Relaxed structures from a DFT study of Zn on Ga's site at the Ga core of the Lomer edge dislocation in GaAs (F-43m)

They can include metastable forms and reference structures, such as a clean host or a free molecule. Learned potentials proposed many of the starting structures, and made any amorphous part.

The defect in the dipole's cell (As280Ga279Zn, charge +1), relaxed in r2SCAN:
560
Lattice="19.9079 -20.1493 -2.0116 19.9108 20.1493 1.9971 0 0 16.0337" pbc="T T T"
Ga 19.944 -18.016 -0.018
As 22.038 -16.575 -0.018
As 18.068 -16.514 -0.014
Ga 20.446 -12.258 -0.015
Ga 24.436 -12.294 -0.016
Ga 16.548 -12.141 -0.009
Ga 12.629 -11.973 -0.005
As 26.513 -10.89 -0.013
As 18.536 -10.757 -0.012
As 22.457 -10.82 -0.014
As 10.61 -10.666 -0.003
As 14.636 -10.673 -0.009
Ga 8.622 -6.669 0.001
Ga 12.603 -6.67 -0.007
Ga 16.508 -6.564 -0.01
Ga 20.378 -6.48 -0.011
Ga 24.384 -6.472 -0.011
Ga 28.471 -6.381 -0.012
Ga 32.583 -6.379 -0.012
As 10.61 -5.362 -0.004
As 6.713 -5.218 -0.003
As 14.511 -5.223 -0.006
As 18.364 -5.039 -0.008
As 22.324 -5.029 -0.009
As 26.36 -4.976 -0.011
As 34.69 -4.976 -0.014
As 30.525 -4.856 -0.012
Ga 9.398 -1.24 -0.008
Ga 11.833 -1.24 -0.002
Ga 1.518 -0.782 -0.02
Ga 5.536 -0.823 -0.01
Ga 15.682 -0.823 -0.005
Ga 19.696 -0.743 -0.006
Ga 23.731 -0.699 -0.007
Ga 37.318 -0.703 -0.022
Ga 27.821 -0.621 -0.01
Ga 33.229 -0.621 -0.014
As 19.544 -19.406 1.993
Ga 22.26 -15.155 1.989
Ga 18.291 -15.102 1.992
As 20.329 -13.681 1.989
As 24.347 -13.749 1.988
As 16.475 -13.517 1.994
Ga 18.54 -9.364 1.992
Ga 22.462 -9.374 1.991
Ga 26.504 -9.399 1.992
Ga 10.611 -9.324 2.002
Ga 14.632 -9.328 1.995
As 8.597 -8.011 2.005
As 12.622 -8.011 1.997
As 16.585 -7.933 1.994
As 20.478 -7.904 1.994
As 24.468 -7.933 1.993
As 28.512 -7.879 1.992
Ga 10.617 -4.031 2.001
Ga 6.836 -3.859 2.005
Ga 14.394 -3.861 1.996
Ga 18.168 -3.627 1.996
Ga 22.137 -3.598 1.996
Ga 26.225 -3.521 1.994
Ga 34.826 -3.523 1.991
Ga 30.528 -3.363 1.993
As 8.788 -2.515 1.994
As 12.441 -2.517 2.005
As 5.106 -2.213 1.998
As 16.118 -2.214 2
As 20.054 -2.148 1.998
As 24.062 -2.117 1.997
As 36.984 -2.117 1.988
As 28.225 -2.022 1.995
As 32.825 -2.023 1.991
Ga 8.184 1.902 1.994
Ga 13.043 1.907 2.002
Ga 4.049 2.082 1.988
Ga 17.177 2.096 2
Ga 21.191 2.145 1.999
Ga 25.128 2.207 1.998
Ga 35.918 2.204 1.986
Ga 28.79 2.685 1.994
Ga 32.256 2.683 1.992
As 10.615 3.101 1.999
As 6.237 3.456 1.992
As 14.989 3.461 2.002
As 19.096 3.582 2.001
As 23.067 3.639 2
As 26.767 3.937 1.997
As 34.279 3.936 1.991
As 30.524 4.282 1.994
Ga 8.603 7.715 1.999
Ga 12.632 7.716 2
Ga 16.704 7.862 2.002
Ga 20.694 7.899 2.002
Ga 24.586 8.011 2
Ga 28.504 8.176 1.997
As 10.617 9.24 2
As 14.627 9.262 2
As 18.681 9.334 2.001
As 22.602 9.399 2
As 26.497 9.476 2
Ga 24.629 13.587 2.003
Ga 16.757 13.675 2.003
Ga 20.757 13.674 2.002
As 18.806 15.117 2
As 22.773 15.108 1.999
Ga 19.943 -18.015 4.004
As 22.037 -16.575 3.995
As 18.068 -16.514 3.997
Ga 20.446 -12.258 3.995
Ga 24.436 -12.294 3.995
Ga 16.548 -12.14 3.998
Ga 12.629 -11.973 4.004
As 26.512 -10.89 3.996
As 18.536 -10.757 3.996
As 22.457 -10.82 3.994
As 10.61 -10.666 4.006
As 14.636 -10.673 3.999
Ga 8.623 -6.67 4.011
Ga 12.604 -6.67 4.002
Ga 16.508 -6.564 3.998
Ga 20.378 -6.48 3.998
Ga 24.384 -6.473 3.998
Ga 28.471 -6.381 3.997
Ga 32.58 -6.382 3.997
As 10.61 -5.362 4.004
As 6.714 -5.219 4.008
As 14.51 -5.223 4.001
As 18.364 -5.039 4.001
As 22.324 -5.029 4
As 26.359 -4.977 3.998
As 34.687 -4.977 3.996
As 30.524 -4.856 3.997
Ga 9.398 -1.241 4.002
Ga 11.833 -1.24 4.006
Ga 1.529 -0.75 4.007
Ga 5.541 -0.826 4.005
Ga 15.682 -0.822 4.004
Ga 19.696 -0.743 4.003
Ga 23.731 -0.699 4.001
Ga 37.315 -0.703 3.994
Ga 27.821 -0.621 3.999
Ga 33.228 -0.621 3.996
As 7.74 0.52 3.998
As 13.485 0.524 4.008
As 3.664 0.691 4.001
As 17.558 0.694 4.004
As 21.589 0.746 4.003
As 25.624 0.82 4.002
As 35.423 0.82 3.993
As 29.28 1.348 3.999
As 31.767 1.347 3.998
Ga 10.616 4.63 4.003
Ga 6.406 4.898 4
Ga 14.826 4.906 4.006
Ga 18.879 5.006 4.005
Ga 22.846 5.054 4.005
Ga 26.675 5.309 4.001
Ga 34.37 5.308 3.995
Ga 30.523 5.581 3.998
As 8.581 6.207 4.003
As 12.649 6.208 4.004
As 16.79 6.406 4.006
As 20.809 6.475 4.006
As 24.661 6.634 4.004
As 28.513 6.842 4.001
As 32.532 6.843 3.996
Ga 10.618 10.745 4.004
Ga 14.636 10.75 4.006
Ga 18.677 10.778 4.006
Ga 22.597 10.79 4.006
Ga 26.504 10.819 4.006
As 16.668 12.214 4.006
As 20.658 12.248 4.004
As 24.554 12.217 4.005
As 12.628 12.271 4.004
Ga 19 16.547 4.002
Ga 22.965 16.52 4.002
As 21.079 18 4.005
As 19.547 -19.41 6.007
Ga 22.259 -15.158 6.006
Ga 18.29 -15.098 6.002
As 20.329 -13.68 5.998
As 24.347 -13.749 5.997
As 16.473 -13.515 6.002
Ga 18.54 -9.364 6.001
Ga 22.462 -9.374 6
Ga 26.504 -9.4 6.001
Ga 10.611 -9.325 6.011
Ga 14.633 -9.329 6.004
As 8.597 -8.011 6.014
As 12.622 -8.012 6.006
As 16.585 -7.933 6.003
As 20.478 -7.904 6.002
As 24.468 -7.933 6.001
As 28.512 -7.879 6.001
Ga 10.618 -4.031 6.009
Ga 6.836 -3.859 6.016
Ga 14.394 -3.862 6.004
Ga 18.168 -3.627 6.005
Ga 22.137 -3.598 6.004
Ga 26.225 -3.521 6.003
Ga 34.826 -3.523 6.001
Ga 30.528 -3.363 6.002
As 8.787 -2.515 6.004
As 12.442 -2.516 6.013
As 5.106 -2.212 6.011
As 16.118 -2.213 6.008
As 20.054 -2.148 6.007
As 24.062 -2.117 6.005
As 36.984 -2.117 6
As 28.225 -2.022 6.003
As 32.825 -2.023 6.001
Ga 8.184 1.902 6.007
Ga 13.043 1.908 6.011
Ga 4.049 2.083 6.017
Ga 17.177 2.096 6.009
Ga 21.191 2.145 6.008
Ga 25.128 2.207 6.007
Ga 35.918 2.204 5.999
Ga 28.79 2.685 6.003
Ga 32.256 2.684 6.003
As 10.615 3.101 6.008
As 6.237 3.456 6.004
As 14.989 3.461 6.011
As 19.096 3.582 6.01
As 23.067 3.639 6.009
As 26.767 3.937 6.005
As 34.279 3.937 6
As 30.523 4.283 6.003
Ga 8.603 7.714 6.007
Ga 12.63 7.714 6.008
Ga 16.703 7.86 6.01
Ga 20.694 7.897 6.01
Ga 24.587 8.01 6.009
Ga 28.506 8.174 6.006
As 10.616 9.24 6.008
As 14.625 9.259 6.009
As 18.681 9.331 6.01
As 22.602 9.397 6.009
As 26.498 9.473 6.009
Ga 24.629 13.588 6.01
Ga 16.755 13.675 6.008
Ga 20.757 13.67 6.008
As 18.81 15.119 6.007
As 22.771 15.111 6.007
Ga 19.935 -18.029 8.033
As 22.039 -16.584 8.003
As 18.069 -16.513 8.001
Ga 20.446 -12.259 8.004
Ga 24.437 -12.295 8.004
Ga 16.549 -12.142 8.008
Ga 12.629 -11.973 8.012
As 26.513 -10.89 8.004
As 18.536 -10.757 8.005
As 22.458 -10.821 8.003
As 10.61 -10.667 8.015
As 14.636 -10.673 8.009
Ga 8.622 -6.669 8.02
Ga 12.604 -6.67 8.01
Ga 16.509 -6.564 8.007
Ga 20.378 -6.48 8.007
Ga 24.384 -6.473 8.006
Ga 28.471 -6.381 8.006
Ga 32.582 -6.379 8.006
As 10.61 -5.362 8.013
As 6.713 -5.218 8.019
As 14.511 -5.223 8.009
As 18.364 -5.038 8.009
As 22.324 -5.029 8.008
As 26.36 -4.976 8.007
As 34.69 -4.976 8.007
As 30.525 -4.856 8.006
Ga 9.399 -1.24 8.011
Ga 11.833 -1.239 8.015
Ga 1.517 -0.78 8.033
Ga 5.536 -0.822 8.022
Ga 15.682 -0.822 8.012
Ga 19.696 -0.743 8.011
Ga 23.731 -0.699 8.01
Ga 37.318 -0.702 8.009
Ga 27.821 -0.621 8.008
Ga 33.229 -0.621 8.006
As 7.74 0.521 8.01
As 13.485 0.525 8.016
As 3.655 0.691 8.023
As 17.558 0.694 8.013
As 21.589 0.746 8.012
As 25.624 0.82 8.011
As 35.424 0.819 8.003
As 29.279 1.348 8.007
As 31.767 1.347 8.007
Ga 10.619 4.632 8.011
Ga 6.411 4.905 8.008
Ga 14.826 4.906 8.015
Ga 18.879 5.006 8.014
Ga 22.846 5.054 8.014
Ga 26.675 5.309 8.01
Ga 34.37 5.308 8.005
Ga 30.523 5.581 8.008
As 8.585 6.211 8.01
As 12.65 6.21 8.013
As 16.791 6.406 8.015
As 20.81 6.475 8.015
As 24.66 6.634 8.013
As 28.513 6.842 8.01
As 32.532 6.843 8.005
Ga 10.618 10.745 8.012
Ga 14.636 10.75 8.012
Ga 18.676 10.778 8.013
Ga 22.597 10.79 8.014
Ga 26.503 10.819 8.013
As 16.668 12.214 8.011
As 20.658 12.248 8.012
As 24.553 12.218 8.012
As 12.628 12.271 8.013
Ga 19 16.547 8.011
Ga 22.965 16.521 8.013
As 21.078 18.001 8.002
As 19.561 -19.435 10.008
Ga 22.26 -15.162 10.006
Ga 18.291 -15.105 10.009
As 24.348 -13.751 10.005
As 20.33 -13.683 10.006
As 16.475 -13.518 10.011
Ga 18.539 -9.364 10.009
Ga 22.462 -9.374 10.008
Ga 26.505 -9.399 10.009
Ga 10.611 -9.325 10.019
Ga 14.633 -9.328 10.012
As 8.597 -8.011 10.023
As 12.621 -8.011 10.014
As 16.585 -7.932 10.011
As 20.478 -7.904 10.01
As 24.468 -7.933 10.01
As 28.513 -7.878 10.01
Ga 10.618 -4.031 10.018
Ga 6.832 -3.853 10.026
Ga 14.395 -3.862 10.012
Ga 18.168 -3.627 10.013
Ga 22.137 -3.598 10.012
Ga 26.226 -3.521 10.011
Ga 34.837 -3.515 10.01
Ga 30.532 -3.361 10.01
As 8.787 -2.514 10.012
As 12.443 -2.518 10.02
As 5.099 -2.206 10.025
As 16.119 -2.214 10.016
As 20.054 -2.148 10.015
As 24.062 -2.117 10.014
As 36.994 -2.117 10.013
As 28.225 -2.022 10.012
As 32.827 -2.024 10.009
Ga 8.194 1.909 10.014
Ga 13.045 1.909 10.019
Ga 4.071 2.088 10.039
Ga 17.177 2.096 10.017
Ga 21.191 2.145 10.016
Ga 25.128 2.207 10.015
Ga 35.92 2.204 10.01
Ga 28.789 2.686 10.011
Ga 32.256 2.683 10.012
As 10.621 3.104 10.015
As 6.25 3.465 10.008
As 14.991 3.461 10.02
As 19.097 3.582 10.019
As 23.067 3.639 10.018
As 26.766 3.938 10.014
As 34.278 3.935 10.008
As 30.523 4.282 10.011
Ga 8.605 7.716 10.015
Ga 12.633 7.717 10.017
Ga 16.704 7.862 10.019
Ga 20.694 7.899 10.019
Ga 24.586 8.011 10.018
Ga 28.504 8.176 10.015
As 10.618 9.241 10.017
As 14.627 9.262 10.018
As 18.681 9.334 10.019
As 22.602 9.399 10.018
As 26.496 9.476 10.018
Ga 24.628 13.588 10.017
Ga 16.756 13.675 10.014
Ga 20.756 13.674 10.015
As 18.805 15.117 10.013
As 22.772 15.11 10.015
Ga 19.937 -18.031 11.987
As 22.04 -16.586 12.006
As 18.07 -16.514 12.015
Ga 20.446 -12.259 12.01
Ga 24.438 -12.295 12.009
Ga 16.549 -12.142 12.015
Ga 12.629 -11.973 12.02
As 26.513 -10.89 12.013
As 18.536 -10.757 12.013
As 22.458 -10.821 12.011
As 10.61 -10.667 12.023
As 14.637 -10.673 12.016
Ga 8.621 -6.669 12.028
Ga 12.603 -6.669 12.019
Ga 16.508 -6.564 12.015
Ga 20.378 -6.48 12.015
Ga 24.384 -6.472 12.014
Ga 28.473 -6.38 12.014
Ga 32.586 -6.377 12.014
As 10.609 -5.361 12.021
As 6.712 -5.218 12.025
As 14.511 -5.223 12.018
As 18.364 -5.038 12.017
As 22.324 -5.029 12.016
As 26.36 -4.977 12.015
As 34.693 -4.973 12.013
As 30.527 -4.855 12.014
Ga 9.406 -1.241 12.019
Ga 11.839 -1.242 12.023
Ga 5.541 -0.792 12.023
Ga 15.683 -0.822 12.02
Zn 1.574 -0.74 12.025
Ga 19.696 -0.743 12.02
Ga 23.73 -0.699 12.018
Ga 37.342 -0.679 12.01
Ga 27.82 -0.62 12.016
Ga 33.232 -0.619 12.012
As 7.757 0.525 12.015
As 13.488 0.525 12.024
As 3.662 0.705 12.017
As 17.559 0.694 12.021
As 21.589 0.746 12.02
As 25.623 0.82 12.019
As 35.422 0.813 12.009
As 29.276 1.349 12.015
As 31.764 1.344 12.015
Ga 10.621 4.633 12.02
Ga 6.415 4.904 12.017
Ga 14.828 4.907 12.023
Ga 18.88 5.006 12.023
Ga 22.846 5.054 12.022
Ga 26.675 5.31 12.018
Ga 34.37 5.307 12.012
Ga 30.523 5.581 12.015
As 8.587 6.212 12.02
As 12.652 6.211 12.022
As 16.792 6.407 12.024
As 20.81 6.476 12.023
As 24.66 6.635 12.021
As 28.513 6.842 12.018
As 32.532 6.843 12.013
Ga 10.619 10.746 12.021
Ga 14.64 10.755 12.022
Ga 18.678 10.782 12.022
Ga 22.595 10.794 12.022
Ga 26.5 10.822 12.023
As 16.672 12.221 12.023
As 24.551 12.223 12.022
As 12.63 12.273 12.022
As 20.658 12.253 12.022
Ga 22.943 16.539 12.014
Ga 19.029 16.562 12.004
As 21.066 18.014 12.037
As 19.547 -19.411 14.012
Ga 22.26 -15.159 14.006
Ga 18.291 -15.099 14.016
As 20.33 -13.681 14.014
As 24.348 -13.75 14.013
As 16.473 -13.516 14.02
Ga 18.539 -9.364 14.017
Ga 22.462 -9.374 14.015
Ga 26.504 -9.399 14.017
Ga 10.611 -9.325 14.027
Ga 14.633 -9.328 14.02
As 8.597 -8.011 14.03
As 12.622 -8.011 14.022
As 16.585 -7.932 14.02
As 20.478 -7.904 14.019
As 24.468 -7.933 14.018
As 28.513 -7.878 14.018
Ga 10.616 -4.032 14.027
Ga 6.831 -3.853 14.029
Ga 14.394 -3.862 14.022
Ga 18.168 -3.627 14.021
Ga 22.137 -3.598 14.021
Ga 26.226 -3.521 14.019
Ga 34.838 -3.515 14.016
Ga 30.532 -3.361 14.018
As 8.787 -2.514 14.019
As 12.442 -2.518 14.031
As 5.099 -2.207 14.017
As 16.119 -2.214 14.025
As 20.054 -2.148 14.024
As 24.062 -2.117 14.022
As 36.994 -2.117 14.008
As 28.225 -2.022 14.02
As 32.828 -2.024 14.016
Ga 8.195 1.908 14.02
Ga 13.045 1.908 14.027
Ga 4.073 2.087 13.999
Ga 17.178 2.097 14.026
Ga 21.191 2.146 14.025
Ga 25.128 2.207 14.024
Ga 35.92 2.204 14.009
Ga 28.789 2.686 14.02
Ga 32.256 2.683 14.016
As 10.622 3.104 14.025
As 6.251 3.465 14.022
As 14.991 3.461 14.028
As 19.097 3.583 14.027
As 23.067 3.639 14.026
As 26.766 3.938 14.023
As 34.278 3.935 14.016
As 30.523 4.282 14.019
Ga 8.605 7.716 14.025
Ga 12.633 7.717 14.026
Ga 16.705 7.863 14.027
Ga 20.694 7.9 14.027
Ga 24.586 8.012 14.026
Ga 28.504 8.176 14.022
As 10.618 9.241 14.025
As 14.628 9.263 14.026
As 18.682 9.335 14.027
As 22.602 9.4 14.026
As 26.497 9.476 14.026
Ga 24.621 13.596 14.026
Ga 16.768 13.688 14.025
Ga 20.756 13.683 14.025
As 18.816 15.138 14.023
As 22.768 15.124 14.024
As 7.74 0.521 16.02
As 13.486 0.524 16.033
As 3.655 0.69 16.013
As 17.559 0.694 16.03
As 21.589 0.746 16.028
As 25.624 0.82 16.027
As 35.424 0.818 16.016
As 29.28 1.348 16.024
As 31.767 1.347 16.022
Ga 10.619 4.632 16.03
Ga 6.412 4.904 16.025
Ga 14.827 4.907 16.031
Ga 18.88 5.006 16.031
Ga 22.846 5.054 16.03
Ga 26.675 5.31 16.027
Ga 34.37 5.307 16.019
Ga 30.523 5.581 16.023
As 8.586 6.211 16.029
As 12.651 6.21 16.03
As 16.791 6.407 16.031
As 20.81 6.476 16.031
As 24.66 6.635 16.029
As 28.513 6.842 16.026
As 32.532 6.843 16.022
Ga 10.619 10.746 16.03
Ga 14.64 10.755 16.029
Ga 18.678 10.782 16.031
Ga 22.596 10.794 16.031
Ga 26.501 10.822 16.03
As 16.672 12.221 16.028
As 24.551 12.223 16.028
As 12.63 12.273 16.029
As 20.659 12.253 16.028
Ga 22.942 16.538 16.036
Ga 19.03 16.561 16.043
As 21.067 18.013 16.002
